{"formula": "CdZn7S6Se2", "sg": "P3m1", "case": "neutral Zn vacancy (site 4 of 7), 48-atom cell", "xc": "DD-r²SCANH", "calculated largest spacing between adjacent energy levels near the Fermi level [eV]": 2.077, "calculated gap between the highest occupied and lowest unoccupied levels [eV]": 0.000}
{"formula": "Y3Sb2S(10-10) surface", "sg": "P-3m1", "case": "14.4 Å thick film", "xc": "DFT-HSE06", "remark": "doubtful: it includes the strain energy of another functional's geometry", "surface formation energy [J m-2]": 1.36}